Simulation summary

formula; case; method; Cu–O bond distance to the ligand [Å]; shortest Cu–OH2 bond length [Å]; max. copper–water bond length r(Cu–Ow) [Å]
[Cu(NO₃)₂(H₂O)₄] (solvent: water); "octahedral, doublet, ligand bound by 2 O; ligand, in any protonation state: nitrate"; B3LYP-D4/C-PCM with no outer waters; 2.055; 2.001; 2.329
[Cu(HO₂)₂(H₂O)₃] (solvent: water); "square pyramidal, doublet, ligand bound by 2 O, protonated at O ×2; ligand, in any protonation state: peroxide"; B3LYP-D4/C-PCM with no outer waters; 1.949; 2.060; 2.385